First-principles data

Calculations on one impact of a neutral 15 eV Ar atom on initially clean Si(100)-p(2×2) buckled-dimer surface with Cl at a coverage of 10.2 × 10¹⁴ cm⁻² (θ = 0°, impact point 0.1 Å from the topmost atom, Cl, trajectory 0.10 Å from Cl sitting 1.0 Å above the top and 1.68 Å from top-level Si, T = 0 K, depth measured downward from the host's top atom, negative above it) with r²SCAN molecular dynamics (remark: one trajectory, not a mean) yield a kinetic energy of the slab (at 1.3 fs) of 0.00 eV, a kinetic energy of the slab (at 8.9 fs) of 0.00 eV, a kinetic energy of the slab (at 16.7 fs) of 0.03 eV, a kinetic energy of the slab (at 25.3 fs) of 1.40 eV, a kinetic energy of the slab (at 27.5 fs) of 2.70 eV and a kinetic energy of the slab (at 66.9 fs) of 8.03 eV. Calculations on one impact of a neutral 25 eV Ar atom on α-cristobalite SiO2(101) bearing 4.9 single silanol groups per nm² (normally incident, aimed 0.60 Å from H at height 0.1 Å and 1.31 Å from O at depth 0.3 Å, substrate temperature 0 K, depths relative to the highest substrate atom, negative above it) with r²SCAN molecular dynamics (remark: the total energy wasn't well conserved; one trajectory, not a mean) yield a kinetic energy of the slab (at 1.2 fs) of 0.00 eV, a kinetic energy of the slab (at 7.1 fs) of 0.00 eV, a kinetic energy of the slab (at 13 fs) of 0.03 eV, a kinetic energy of the slab (at 19 fs) of 1.09 eV, a kinetic energy of the slab (at 22 fs) of 2.48 eV and a kinetic energy of the slab (at 26 fs) of 4.66 eV. With r²SCAN molecular dynamics, we obtain for one impact of a neutral 5 eV Cl atom on reconstructed bare β-Si3N4(0001) (normal incidence, aim offset 0.1 Å from the highest Si atom, miss distances 0.10 Å from Si 0.6 Å under the top and 1.66 Å from N at the top, slab 0 K, depth below the host's highest atom, negative above) (remark: one trajectory, not a mean) a kinetic energy of the slab (at 119 fs) of 2.66 eV, a kinetic energy of the slab (at 161.2 fs) of 2.38 eV, a kinetic energy of the slab (at 203.3 fs) of 1.76 eV and a kinetic energy of the slab (at 245.4 fs) of 1.75 eV. Calculations on one impact of a neutral 50 eV Ar atom on hydroxylated monoclinic HfO2(-111), with 2.3 terminal OH and 2.3 bridging OH per nm² (incident along the normal, aimed at a point 0.1 Å from the highest Hf atom, on a line that passes 1.78 Å from O 0.7 Å below the top and 0.10 Å from Hf 1.7 Å below the top, slab at 0 K, depths below the host's highest atom, negative above it) with r²SCAN molecular dynamics (remark: the pseudopotentials make the closest collision's repulsion too high; the total energy wasn't well conserved; one trajectory, not a mean) yield a kinetic energy of the slab (at 26.7 fs) of 23.06 eV, a kinetic energy of the slab (at 34.1 fs) of 25.47 eV, a kinetic energy of the slab (at 40.5 fs) of 24.01 eV, a kinetic energy of the slab (at 46.9 fs) of 22.71 eV, a kinetic energy of the slab (at 87.4 fs) of 11.70 eV and a kinetic energy of the slab (at 451.8 fs) of 10.11 eV.